r²SCAN predicts that Sc4SnSe3 in Cmmm (-0.75% biaxial strain in the (010) plane) has a mean atomic volume of 21.4 A^3/atom.